Computed values

gas-phase dissociation SiH2(PMe3)⁺ → SiH2 + PMe3⁺ by ωB97M-V//ωB97X-D3(BJ) (remark: not checked against measurements) -> E_diss at 0 K 2.68 eV
the gas-phase dissociation Si(CF3)⁺ (rearranged) → Si⁺ + CF3 by ωB97M-V//ωB97X-D3(BJ) (remark: not checked against measurements) -> E_diss at 0 K 4.45 eV
unimolecular decomposition of the free TaCl4(OSiH3) cation to Cl + TaCl3(OSiH3)⁺ by ωB97M-V//ωB97X-D3(BJ) (remark: not checked against measurements) -> E_diss at 0 K 0.52 eV
loss of F⁻ from gaseous CoHF2⁻ to give CoHF by ωB97M-V//ωB97X-D3(BJ) (remark: not checked against measurements) -> E_diss at 0 K 3.22 eV
AlCl2(NC4H8)⁻(g) → AlCl2(g) + NC4H8⁻(g), ligand: pyrrolidino by ωB97M-V//ωB97X-D3(BJ) (remark: not checked against measurements) -> E_diss at 0 K 4.11 eV
the gas-phase dissociation NEt3⁺ → NEt2 + C2H5⁺, parent molecule: triethylamine by ωB97M-V//ωB97X-D3(BJ) (remark: not checked against measurements) -> E_diss at 0 K 3.78 eV
gas-phase dissociation SiMeBr2⁺ → SiBr2 + CH3⁺ by ωB97M-V//ωB97X-D3(BJ) (remark: not checked against measurements) -> E_diss at 0 K 4.63 eV
gas-phase dissociation InMe(NHMe)⁺ → In(NHMe) + CH3⁺ by ωB97M-V//ωB97X-D3(BJ) (remark: not checked against measurements) -> E_diss at 0 K 4.46 eV
gas-phase dissociation Ge(CH2SiMe3)Cl3⁻ → GeCl3 + CH2SiMe3⁻ by ωB97M-V//ωB97X-D3(BJ) (remark: not checked against measurements) -> E_diss at 0 K 3.86 eV
the gas-phase dissociation TiEtCl2⁻ (rearranged) → TiEtCl + Cl⁻ by ωB97M-V//ωB97X-D3(BJ) (remark: not checked against measurements) -> E_diss at 0 K 2.71 eV
gas-phase dissociation MoMe(CO)3⁺ → Mo(CO)3⁺ + CH3 by ωB97M-V//ωB97X-D3(BJ) (remark: not checked against measurements) -> E_diss at 0 K 2.34 eV
gas-phase dissociation Cu(OH)(dmap)⁻ (rearranged) → Cu(dmap)⁻ + OH, dmap: 1-dimethylamino-2-propoxo by ωB97M-V//ωB97X-D3(BJ) (remark: not checked against measurements; the double hybrid and the other functionals disagree) -> E_diss at 0 K 4.69 eV